{"formula": "HfZrO4", "sg": "P2/c, No. 13", "xc": "r²SCAN", "remark": "the crystal is unstable", "−ΔE_rxn with Si(s) [eV per Si atom]": 0.12}